With PET-OMat-S (machine-learned potential), we obtain for ordered Ba0.75Sr0.25SbH (P1) a bulk modulus of 27 GPa.
Calculations on Be3HgTe4 (P-43m) with WC yield a bulk modulus of 55 GPa.
With rVV10, we obtain for In3Ga3SeTe5 (Cm) a bulk modulus of 25 GPa.
Calculations on La2Ir2Al2Ga (C2/m) with r²SCAN yield a bulk modulus of 104 GPa.
Calculations on In2Al4N3P3 (Cm) with PET-OMAD-S (machine-learned potential) yield a bulk modulus of 100 GPa.
Calculations on Co8BC3 (C2/m) with MACE-MPA-0 (machine-learned potential) yield a bulk modulus of 187 GPa.
With GGA-PBEsol, we obtain for Co2Cu5 (C2/m) a bulk modulus of 184 GPa.
With MACE-MPA-0 (machine-learned potential), we obtain for Sn2HgO2Cl2 (C2/m) a bulk modulus of 19 GPa.